MS-PBEl run on wolframite-type indium vanadate, Be substitutional on In (Be_In), 1 in every 4 substituted finished: total magnetization of the cell = 1 μB, largest atomic spin magnetic moment = 0.649 μB
rev-vdW-DF2 run on Hf2TiPtS8 (P2/m) finished: average volume per atom = 20.5 Å³/atom
DFT-PBEsol run on Na2SrO2 (P-3m1), (11-20) surface, 11.2 Å film finished: ionisation energy = 3.60 eV
DFT (LDA) run on stannite-type Cu2HgSnSe4, Zn substitutional on Cu (Zn_Cu), 1 in every 8 substituted (remark: doubtful: it includes the strain energy of another functional's geometry) finished: substitution energy = -0.30 eV
MACE-MPA-0 (machine-learned potential) run on Mo2N3 (Cm, #8) finished: E_f = -0.26 eV atom⁻¹
hybrid DFT (HSE06) run on RhPt2Cu8 (C2/m), neutral Cu vacancy (site 1 of 4), 33-atom cell, from the pure elements (remark: doubtful: it includes the strain energy of another functional's geometry) finished: formation energy E_f = 1.30 eV
r2SCAN+D3(BJ) run on Ta2Sn3Se10 (P-1), Bi substituting for Sn (site 1 of 2), 1 in 6 finished: D(E) averaged from about 0.4 eV below to about 0.4 eV above EF = 0.248 states/eV per atom
DFT (r2SCAN) run on 2H-CuAlO2 (P63/mmc), Fe substituting for Al, 1 in 8 finished: lattice constant a = 2.870 Å, unit-cell parameter c = 11.30 Å, average distance from the dopant site to its 6 nearest neighbors = 1.996 Å, relative change in volume per atom = 1.853 %
DFT-PBEsol run on (0001)-oriented Hf6In2N surface (P-3m1, #164), 20.4 Å thick film finished: D(E) averaged from about 0.2 eV below to about 0.2 eV above EF = 1.113 states/eV per atom
DFT-PBEsol run on YH2Cl (P6/mmm) finished: average volume per atom = 16.3 Å³/atom
hybrid DFT (HSE06) run on LuCuO2 (R-3m, #166) finished: calculated min. direct gap = 4.090 eV
DFT-PBEsol run on Sc4HfN4 (I4/m, #87), Zr substitutional on Hf (Zr_Hf), 1 in every 4 substituted finished: D(E) averaged from about 0.4 eV below to about 0.4 eV above EF = 0.321 states/eV per atom
MN15 run on Cd2HgZnTe4 (Amm2, #38) finished: calculated largest gap near EF = 1.922 eV, calculated HOMO-LUMO gap = 1.922 eV
DFT-PBEsol run on MgHfZrAg, (110) slab, about 9 Å thick, with lithium in place of the outermost silver finished: E_vac − EF = 3.77 eV
r2SCAN+D3(BJ) run on Zr6BiSb (Pm-3, #200) finished: D(E) averaged from about 0.4 eV below to about 0.4 eV above EF = 1.232 states/eV per atom
DFT (r2SCAN) run on (0 1 0)-oriented Cd4HgSe2Te3 surface (R3m, #160), 9.0 Å thick film finished: CBM depth below vacuum = 4.04 eV